Simulation summary

When Cs₂TlCl₅ in I4mm, tetragonal is calculated with r²SCAN+SOC, the electron effective mass is 0.78 m0.
When Rb3NbSeSTe2 in Cm is calculated with HISS, the electron effective mass is 0.99 m0.